First-principles data

Cu₃Ti₂O₆ [C2/m] by r2SCAN -> density 4.77 g/cm³, cohesive energy 5.52 eV/atom
Pd₆PtAl [Fm3̄m] by PBE -> density 11.83 g/cm³, cohesive energy 4.24 eV/atom, states at Fermi level 1.31 per eV per atom
La5Bi3I [P63/mcm] by PBE -> density 8.09 g/cm³, energy above competing phases -3 meV/atom, cohesive energy 4.33 eV/atom, states at Fermi level 0.70 per eV per atom
NiP2 [P-1] by r2SCAN -> density 4.64 g/cm³, energy above competing phases 120 meV/atom, cohesive energy 4.12 eV/atom, states at Fermi level 0.21 per eV per atom [experimental value: NiP2 (phase not stated): density = 4.7 g/cm³ (synthesised at 65 kbar)]
Ir₂CuBe₃ [P3̄m1] by r2SCAN -> density 12.69 g/cm³, cohesive energy 5.43 eV/atom, states at Fermi level 0.18 per eV per atom
CaMgZnAs₂ [P3̄m1] by r2SCAN -> density 4.23 g/cm³, energy above competing phases -2 meV/atom, cohesive energy 3.17 eV/atom
Tl2HgSnS4 [I-42m] by r2SCAN+rVV10 -> density 6.98 g/cm³, cohesive energy 3.09 eV/atom [experimental value: density = 6.876 g/cm³ (tetragonal, calculated from X-ray cell)]
Li₇P₅ [Cm] by LAK -> density 1.74 g/cm³, energy above competing phases 41 meV/atom
SrCa₂Ge₂O₇ [I4/mmm] by r2SCAN -> density 5.15 g/cm³, cohesive energy 5.40 eV/atom
TlAlCrF7 [P-1] by r2SCAN+rVV10 -> density 5.47 g/cm³, energy above competing phases 7 meV/atom, cohesive energy 4.83 eV/atom
MnP₉F₂ [P3̄m1] by r2SCAN+rVV10 -> density 2.67 g/cm³, energy above competing phases 61 meV/atom, cohesive energy 3.76 eV/atom
ScRh4Al4Si4 [I4/mmm] by PBE -> density 5.86 g/cm³, cohesive energy 5.19 eV/atom
NaCoPt₂O₆ [P6₃/mcm] by r2SCAN -> density 7.11 g/cm³, energy above competing phases 2 meV/atom, cohesive energy 4.45 eV/atom
LaRh2Si2 [I4/mmm] by PBEsol -> density 7.77 g/cm³, states at Fermi level 0.58 per eV per atom
Mn₂Mo₃O₈ [R3m] by r2SCAN+U+rVV10 -> density 5.69 g/cm³, energy above competing phases 169 meV/atom [experimental value: Mn2Mo3O8 (P63mc): density = 5.85 g/cm³ (X-ray lattice constants)]
manganese trifluoride [C222₁] by r2SCAN+U -> density 3.96 g/cm³, energy above competing phases 30 meV/atom [experimental value: MnF3 (triclinic, distorted rhombohedral, P-1): density = 3.66 g/cm³ (powder, X-ray diffraction)]
CaHgSn [P63mc] by PBE -> density 7.34 g/cm³, energy above competing phases -40 meV/atom, cohesive energy 2.28 eV/atom, states at Fermi level 0.19 per eV per atom
Cs2AgFe2O3 [P63/m] by r2SCAN -> density 4.93 g/cm³, energy above competing phases 201 meV/atom, cohesive energy 3.90 eV/atom
CsCl-type CaTl [Pm3̄m] by r2SCAN -> density 7.08 g/cm³, energy above competing phases -66 meV/atom, cohesive energy 2.61 eV/atom, states at Fermi level 0.45 per eV per atom
LiMn₃CrTe₅ [C2/m] by r2SCAN -> density 5.94 g/cm³, cohesive energy 3.21 eV/atom, states at Fermi level 0.08 per eV per atom
Pb₂AlF₇ [Cc] by PBE -> density 6.06 g/cm³, energy above competing phases 20 meV/atom, cohesive energy 4.56 eV/atom
mercury(I) chloride [P2₁/c] by r2SCAN+rVV10 -> density 7.55 g/cm³, cohesive energy 1.74 eV/atom [experimental value: Hg2Cl2 (I4/mmm): density = 7.15 g/cm³ (298 K), cohesive energy = 631.21 kJ/mol (enthalpy of atomisation at 298.15 K)]
MnCo₂CuC [P4/mmm] by r2SCAN -> density 7.53 g/cm³, cohesive energy 4.69 eV/atom, states at Fermi level 0.51 per eV per atom
Cu₂GaAlSe₄ [I4̄2m] by r2SCAN+rVV10 -> density 5.23 g/cm³, energy above competing phases 13 meV/atom, cohesive energy 3.87 eV/atom